DFT results

With r²SCAN with HSE06 band edges, we obtain for a vacancy on the strontium sublattice in CaSrF4 (space group R-3m, no. 166) (remark: further charges may be stable) a number of singly occupied orbitals in the +1 charge state of 1, a number of singly occupied orbitals in the 0 charge state of 0.00, a number of singly occupied orbitals in the -1 charge state of 1 and a number of singly occupied orbitals in the -2 charge state of 0.00.

Calculations on a vacancy on the fluorine sublattice in cubic perovskite cesium calcium fluoride (space group Pm-3m, no. 221) with r²SCAN with HSE06 band edges yield a number of singly occupied orbitals in the +1 charge state of 0.00, a number of singly occupied orbitals in the 0 charge state of 1 and a number of singly occupied orbitals in the -1 charge state of 0.00.

Calculations on an interstitial hydrogen atom in Ti2RbBr9 (space group P2/c, no. 13) with r²SCAN+rVV10 with HSE06 band edges yield a number of singly occupied orbitals in the +1 charge state of 0.00, a number of singly occupied orbitals in the 0 charge state of 1 and a number of singly occupied orbitals in the -1 charge state of 2.

Calculations on the arsenic self-interstitial in chernovite (yttrium arsenate) with r²SCAN with HSE06 band edges yield a number of singly occupied orbitals in the +5 charge state of 0.00, a number of singly occupied orbitals in the +3 charge state of 0.00, a number of singly occupied orbitals in the +2 charge state of 1, a number of singly occupied orbitals in the +1 charge state of 0.00, a number of singly occupied orbitals in the 0 charge state of 1 and a number of singly occupied orbitals in the -1 charge state of 0.00.

With r²SCAN+rVV10 with HSE06 band edges, we obtain for a titanium-on-niobium substitution in NbAg3Se2S2 (space group Cmm2, no. 35) a number of singly occupied orbitals in the 0 charge state of 1 and a number of singly occupied orbitals in the -1 charge state of 0.00.

With r²SCAN with HSE06 band edges, we obtain for a fluorine-on-oxygen substitution in SrGeTeO6 (space group P312, no. 149) a number of singly occupied orbitals in the +1 charge state of 0.00, a number of singly occupied orbitals in the 0 charge state of 1 and a number of singly occupied orbitals in the -1 charge state of 0.00.

With r²SCAN with HSE06 band edges, we obtain for a zirconium-on-scandium substitution in GaSc3O6 (space group R-3, no. 148) (remark: further charges may be stable) a number of singly occupied orbitals in the +1 charge state of 0.00 and a number of singly occupied orbitals in the 0 charge state of 1.

Calculations on a zirconium-on-lanthanum substitution in monoclinic lanthanum tantalate with r²SCAN with HSE06 band edges (remark: further charges may be stable) yield a number of singly occupied orbitals in the +2 charge state of 1, a number of singly occupied orbitals in the +1 charge state of 0.00 and a number of singly occupied orbitals in the 0 charge state of 1.

Calculations on an interstitial hydrogen atom in PbUO4 (lead uranate) (space group Pbcm, no. 57) with r²SCAN with HSE06 band edges yield a number of singly occupied orbitals in the +1 charge state of 0.00 and a number of singly occupied orbitals in the 0 charge state of 1.

Calculations on a vacancy on the fluorine sublattice in BaSnF6 (barium hexafluorostannate) (space group R-3, no. 148) with r²SCAN with HSE06 band edges yield a number of singly occupied orbitals in the +1 charge state of 0.00, a number of singly occupied orbitals in the 0 charge state of 1 and a number of singly occupied orbitals in the -1 charge state of 0.00.

With r²SCAN with HSE06 band edges, we obtain for a fluorine-on-oxygen substitution in TaNdSr2O6 (space group P21/c, no. 14) (crystallographic site 4e, x/a = 0.18, y/b = 0.04, z/c = 0.27) (remark: further charges may be stable) a number of singly occupied orbitals in the +1 charge state of 0.00 and a number of singly occupied orbitals in the 0 charge state of 1.

With r²SCAN+rVV10 with HSE06 band edges, we obtain for a potassium-on-barium substitution in HfBa2Se2S2 (space group I4/mmm, no. 139) (remark: further charges may be stable) a number of singly occupied orbitals in the 0 charge state of 1 and a number of singly occupied orbitals in the -1 charge state of 0.00.